Computed values

At the r2SCAN level, RbCuO2 (Cmcm) (no spin) shows a formation energy of -1.14 eV/atom.
According to r2SCAN, BaMgSi (P21/m) has a formation energy of -0.43 eV/atom.
As measured, BaS (Fm-3m) has a formation enthalpy of -463.6 kJ/mol, or -2.402 eV/atom (cubic, 298 K). At the r²SCANh level, B1 barium monosulfide shows a formation energy of -2.47 eV/atom.
At the r2SCAN level, BaZnBiAs (I4/mmm) shows a formation energy of -0.78 eV/atom.